Within r2SCAN+SOC, Ti4O (No. 221) is found to have a density of states within about 0.2 eV of the Fermi level of 0.718 states/eV per atom.

Within DFT-LDA, Li2BaTiO4 (No. 121) (uniaxial strain ε = -0.75% along [001]) is found to have a volume of 12.5 Å³ per atom.

Within HSE06 hybrid DFT, Li5Zn4 (P-3m1) is found to have a density of states within about 0.2 eV of the Fermi level of 0.295 states/eV per atom.

SrNiAuAg (No. 160) was studied in HSE06 hybrid DFT (remark: without LO-TO splitting), where its highest zone-center phonon frequency equals 195 cm⁻¹.

HfTiS6 (Pm) was studied in PBEsol+DMFT, where its largest lasting moment of a d shell in the paramagnet equals 0.038 μB and its largest instantaneous moment of a d shell equals 1.478 μB.

Within SG4, aluminum monophosphide (No. 136) ((100) biaxial strain, ε = +1.5%) is found to have a static dielectric constant of 10.8. Experiment gives unstrained AlP (zincblende, F-43m) a static permittivity of 9.8 (298 K).

Within evGW0@r2SCAN, B2NP (No. 115) ((110) biaxial strain, ε = +3%) is found to have a calculated band gap of 1.88 eV.

HfRu2TiO8 (No. 65) was studied in PBEsol+DMFT, where its largest lasting moment of a d shell in the paramagnet equals 1.550 μB and its largest instantaneous moment of a d shell equals 1.994 μB.

Y6Zn4AlGa (No. 12) was studied in DFT (PBEsol), where its bulk modulus equals 68 GPa.

Within OFR2, TiRuAuSn (No. 119) is found to have a formation energy of -0.26 eV per atom.

Li3MoS3F3 (No. 146) was studied in optB88-vdW, where its mean electron effective mass equals 0.87 electron masses.

GdSc3In2N6 (No. 156) was studied in HSE06 hybrid DFT, where its formation energy equals -1.18 eV per atom.